Computed values

According to optB88-vdW//r²SCAN+rVV10, the reaction SiMe2(NMe2)2 → SiMe2(NMe2)* + NMe2* (SiMe2(NMe2)2 = bis(dimethylamino)dimethylsilane) on amorphous WO3 with an OH density of 4.1 nm⁻², as a model of native W oxide (lateral cell area: 1.46 nm²) (remark: r2SCAN+rVV10 missed its lab check on barriers; one patch of a glass that a learned potential made) has a ΔE‡ (from the adsorbed state) of 0.73 eV and a transition-state energy relative to the separated reactants of -0.67 eV.

At the rev-vdW-DF2//r²SCAN+rVV10 level, the reaction Ru(dmbd)(CO)2* + H2 → RuH(CO)2(dmbd·H)* on β-Si3N4(0001) with 6.0 OH and 6.0 NH per nm², carrying the product of Ru(dmbd)(CO)3 → Ru(dmbd)(CO)2* + CO (1.50 nm² cell) (remark: not checked against measurements; a lower path may exist; the saddle may be that of another motion; the slab has a lower form) shows a ΔE‡ (from the adsorbed state) of 0.77 eV and a transition-state energy relative to the separated reactants of 0.69 eV.